First-principles data

Compound & Space group & System & Theory & Remark & Result \\
\hline
a-HfO₂ (6.7 OH/nm²) & - & reaction O-H* + TiCl4 → O-TiCl3* + HCl (first ligand exchange), 1.19 nm² cell & r²SCAN+rVV10 & one patch of a glass that a learned potential made & ΔZPE of adsorption prior to reaction 0.03 eV; ZPE correction to the reaction energy from separated reactants to separated products -0.12 eV \\
monoclinic O₂Zr & - & complex of a substitutional Al impurity at the Zr site and a substitutional Ge impurity at the Zr site, charge 0, spin 1/2, about C1 symmetry, nucleus: O with 1 Al at 1.96 Å and 2 Zr at 2.02 to 2.04 Å, 2.5 Å from the atom with the most spin & HSE06 & a lower, rearranged state exists & Np↑ − Np↓ in the atom's PAW sphere 0.038 electrons \\
bare MgO(100) & - & O atom (bonded to C; O-C 1.14 Å; one of 2 alike) of intact adsorbed Mo(CO)6, coverage 0.71 per nm² & PBEsol ΔSCF on r²SCAN+rVV10 geometries & not checked against measurements; a bond of the surface opens & shift in O 1s binding energy from O bonded to C in gaseous hexacarbonylmolybdenum -1.84 eV \\
clean Co(0001) & - & reaction OH* → O* + H* (ligand's decomposition on a metal; following H2O → OH* + H), 0.84 nm² cell & rev-vdW-DF2//r²SCAN+rVV10 & not checked against measurements & activation energy barrier (Ea) 0.99 eV; activation energy for the back reaction 1.13 eV \\
GeHfOs & P6̄2m & - & LAK & not checked against measurements; the lattice has imaginary phonons at 295 K in one or more functionals & a-axis ρ₀λ figure of merit in the constant-mean-free-path approximation 39.0 ×10⁻¹⁶ Ω m²; product of bulk resistivity and electron mean free path for current along c, with constant mean free path 7.39 ×10⁻¹⁶ Ω m²; orientation-averaged ρ₀λ figure of merit in the constant-mean-free-path approximation 16.1 ×10⁻¹⁶ Ω m² \\
Ge₃N₄ & P6₃/m & β-Si3N4-type structure, in tension along [10-10], other stresses relaxed & r²SCAN & past the peak, where the crystal may have given way & [0001] lateral strain at a longitudinal tensile strain of 23.1% -0.8 % \\
Al₂Cu & I4/mcm & indium atoms randomly occupying aluminum lattice sites, 6.2 per 100 lattice sites, or 9% of the Al sites & LDA on PBEsol geometries & - & electronic density of states at the Fermi energy, N(EF) 0.33 states/(eV atom) \\
H-terminated diamond(100)-(2×1) with one H per dimer atom & - & etch step (*C)2(*CH)CH + Cl2(g) → (*C)2CHCl + *CHCl (Cl2 breaking the C-C dimer bond), 1.01 nm² cell & r²SCAN+rVV10 & - & ZPVE correction to ΔE_rxn (product relative to separated reactants) 0.12 eV \\
Rh & Fm3̄m & in compression along [110], other stresses relaxed & r²SCAN & past the first instability in r2SCAN & change in volume when compressed to 12% strain -5.4 %; change in volume when compressed to 14% strain -5.4 %; change in volume when compressed to 16% strain -4.4 %; change in volume when compressed to 17.3% strain -3.6 %; change in volume when compressed to 18% strain -2.1 %; change in volume when compressed to 18.5% strain -1.0 % \\
model 2 of the a-HfO₂/a-SiO₂ interface with a nearby O vacancy and added H & - & 1.0 Å into the amorphous HfO2 from interface 1 & r²SCAN & one site in one model; a lower structure may be missing; the passivant doesn't stay bonded at the defect; a nearby site is lower; a lower state of another sort isn't counted; its depth differs with its charge; not checked against measurements & Eb (positive if bound) vs. interstitial H 5.0 Å into amorphous HfO₂, EF at the valence band maximum of amorphous HfO₂ 0.13 eV \\
amorphous Ga-Zn oxide (Ga:Zn = 1:1) & - & O atom (bonded to 2 Ga and 1 Zn; 3.35 Å from the defect) at an O vacancy (charge +2; the missing O was bonded to 1 Ga and 2 Zn; nearest metals Zn at 2.5 Å, Zn at 2.5 Å, Ga at 2.8 Å, Ga at 3.1 Å and Ga at 3.4 Å) & LAK on r²SCAN geometries & such values missed their lab check; a learned potential made the glass; includes a lasting rearrangement of the glass & ¹⁷O quadrupolar coupling constant C_Q 3.52 MHz \\
Al₃Ru₂ & I4/mmm & P hopping between interstitial positions, in the fastest direction, within the (001) plane, under 1 bar each of PH3 and H2, as if the solution stayed dilute and no compound formed & r²SCAN + harmonic transition-state theory & not checked against measurements & log₁₀[Φ/(atoms m⁻¹ s⁻¹)] at 100 °C -28.8; log₁₀[Φ/(atoms m⁻¹ s⁻¹)] at 400 °C -5.9; log₁₀[Φ/(atoms m⁻¹ s⁻¹)] at 800 °C 4.8 \\